Computed values

RPBE ΔSCF on r2SCAN+rVV10 geometries gives a surface Ti atom (bonded to 5 N, and to O of the adsorbate; 0.5 Å above the adsorbate-free surface's top heavy atom; one of 3 alike) beside reacted O3 (split into 3 × O (on Ti)) on bare TiN(100) (coverage 0.86 per nm²) (remark: its lab check passed, but had no case like this; other products may be lower) a ΔEB(Ti 2p3/2) relative to the substrate line of 0.06 eV.
r2SCAN ΔSCF on r2SCAN+rVV10 geometries gives a surface Ti atom (bonded to 7 Si, and to F of the adsorbate; 0.1 Å above the adsorbate-free surface's top heavy atom) beside intact adsorbed MoF6 on TiSi2(001) (Strukturbericht C54, clean surface) (surface coverage 0.64 nm⁻²) (remark: its lab check passed, but had no case like this; the thin slab distorts; the surface is metastable, as it has a lower form; partly dissociated, with a bond stretched by over 18%; at best metastable, as a reacted form is lower; a bond of the surface opens) a ΔEB(Ti 2p3/2) relative to the substrate line of 0.78 eV, an initial-state part of BE(Ti 2p3/2) − BE(substrate Ti 2p3/2) of 1.03 eV and a Ti 2p3/2 final-state shift vs. the substrate line of -0.25 eV.